## (11-20)-oriented InBP2 surface [R3m, rhombohedral], 7.3 Å thick film
PBEsol results
average nearest-neighbor distance: 2.082 Å
slab thickness between the outermost nuclei: 6.535 Å
min. internuclear distance: 1.916 Å